First-principles data

With SevenNet-l3i5 (machine-learned potential), we obtain for Sr6TaO8 [Fm-3m] (-1% biaxial strain in the (001) plane) an energy relative to the unstrained cell of 1.495 meV/atom and a mean in-plane stress, positive in tension of -1.352 GPa.
With PET-OMat-S (machine-learned potential), we obtain for magnesium niobium oxide (Mg3Nb6O11) [No. 164] (+0.75% equibiaxial strain in (10-10)) an energy relative to the unstrained cell of 1.388 meV/atom and a mean in-plane stress, positive in tension of 2.376 GPa.
Calculations on indium aluminum gallium arsenide (In8AlGaAs10) [No. 8] (-2% uniaxial strain parallel to [010]) with PET-OMAD-S (machine-learned potential) yield an energy relative to the unstrained cell of 2.431 meV/atom and a uniaxial stress, positive in tension of -1.465 GPa.
Calculations on Ga2Al4N3As3 [P3m1] (+1.6% uniaxial strain along [1-100]) with PET-OMAD-S (machine-learned potential) yield an energy relative to the unstrained cell of 1.001 meV/atom and a uniaxial stress, positive in tension of 1.271 GPa.
With MACE-MPA-0 (machine-learned potential), we obtain for RuAl3 intermetallic [No. 194] (-1% equibiaxial strain in (11-20)) an energy relative to the unstrained cell of 2.665 meV/atom and a mean in-plane stress, positive in tension of -2.885 GPa.
Calculations on Nb7Mo [P4/mmm] (-1.5% biaxial strain in the (110) plane) with PET-MAD-S 1.6 (machine-learned potential) yield an energy relative to the unstrained cell of 3.119 meV/atom and a mean in-plane stress, positive in tension of -1.787 GPa.
With hybrid DFT (HSE06), we obtain for Mg2SiO4 [P-3m1] (-2.4% biaxial strain in the (0001) plane, other dimensions held) (remark: doubtful: two programs disagree under PBEsol) an energy relative to the unstrained cell of 11.20 meV/atom.
With MEAM (force field), we obtain for MoPt2 [Immm] (-2% biaxial strain in the (010) plane) an energy relative to the unstrained cell of 13.08 meV/atom and a mean in-plane stress, positive in tension of -7.245 GPa.
With DFT (r2SCAN), we obtain for hafnium niobium oxide (Hf3NbO8) [No. 65] (+4.5% uniaxial strain parallel to [010]) (remark: doubtful) an energy relative to the unstrained cell of 31.22 meV/atom.
Calculations on Bi2Ge3O9 [No. 176] ((0001) in-plane biaxial strain of +1.5%, no out-of-plane cell relaxation) with DFT (r2SCAN) yield an energy relative to the unstrained cell of 1.962 meV/atom and a mean in-plane stress, positive in tension of 1.771 GPa.
Calculations on CoPtCu5 intermetallic [No. 160] (-1.2% equibiaxial strain in (0001)) with SevenNet-l3i5 (machine-learned potential) yield an energy relative to the unstrained cell of 3.826 meV/atom and a mean in-plane stress, positive in tension of -4.127 GPa.
Calculations on Pb2FeTaO6 (lead ferrotantalate) [No. 123] (-1.2% equibiaxial strain in (110)) with DFT-PBEsol (remark: not the ground state; doubtful) yield an energy relative to the unstrained cell of 3.190 meV/atom and a mean in-plane stress, positive in tension of -2.464 GPa.
With DFT (r2SCAN), we obtain for Cd3MgS2Se2 [Cmmm] (+1% uniaxial strain along [010], other dimensions held) an energy relative to the unstrained cell of 0.624 meV/atom and a uniaxial stress, positive in tension of 1.222 GPa.
With WC, we obtain for hexagonal lanthanum(III) oxide [No. 164] (sheared by +3.6% between the [11-20] and [1-100] axes) an energy relative to the unstrained cell of 3.069 meV/atom and a shear stress of 1.667 GPa.
With SevenNet-l3i5 (machine-learned potential), we obtain for chromium ruthenium phosphide (CrRuP) [No. 62] (+0.8% equibiaxial strain in (001)) an energy relative to the unstrained cell of 0.920 meV/atom and a mean in-plane stress, positive in tension of 1.434 GPa.
Calculations on InSH [Pm] (+2% uniaxial strain along [001], other dimensions held) with PET-MAD-S 1.6+D3(BJ) (machine-learned potential) (remark: doubtful) yield an energy relative to the unstrained cell of 1.538 meV/atom and a uniaxial stress, positive in tension of 1.161 GPa.
Calculations on LaFeO3 (lanthanum orthoferrite) [No. 74] ((001) in-plane biaxial strain of +1.6%, no out-of-plane cell relaxation) with SevenNet-l3i5 (machine-learned potential) yield an energy relative to the unstrained cell of 6.432 meV/atom and a mean in-plane stress, positive in tension of 5.005 GPa.
With DFT-PBEsol, we obtain for Ru2Ge3 [R-3c] (+0.5% biaxial strain in the (10-10) plane) an energy relative to the unstrained cell of 0.598 meV/atom and a mean in-plane stress, positive in tension of 1.267 GPa.
Calculations on Ag6SeO6 [No. 148] (+2% equibiaxial strain in (11-20)) with DFT (r2SCAN) yield an energy relative to the unstrained cell of 2.047 meV/atom and a mean in-plane stress, positive in tension of 1.288 GPa.
Calculations on magnesium zinc arsenide (Mg2ZnAs2) [No. 72] (uniaxially strained by +3% along [001], zero transverse strain) with TM yield an energy relative to the unstrained cell of 4.650 meV/atom and a uniaxial stress, positive in tension of 2.515 GPa.
Calculations on scandium indium gallium nitride (Sc4In2GaN7) [No. 107] (+2.4% uniaxial strain parallel to [001]) with DFT (r2SCAN) yield an energy relative to the unstrained cell of 4.931 meV/atom and a uniaxial stress, positive in tension of 5.612 GPa.
With PET-OMAD-S (machine-learned potential), we obtain for Rb2CdGeSe4 [I-4] (+1.5% shear strain between [100] and [001]) an energy relative to the unstrained cell of 0.147 meV/atom and a shear stress of 0.108 GPa.
With SevenNet-l3i5 (machine-learned potential), we obtain for β-mercuric sulfide [No. 216] (+1.2% uniaxial strain parallel to [110]) an energy relative to the unstrained cell of 0.471 meV/atom and a uniaxial stress, positive in tension of 0.467 GPa.
With MACE-MPA-0 (machine-learned potential), we obtain for yttrium scandium nitride (YSc4N5) [No. 166] (uniaxially strained by +2% along [1-100], zero transverse strain) an energy relative to the unstrained cell of 5.681 meV/atom and a uniaxial stress, positive in tension of 7.431 GPa.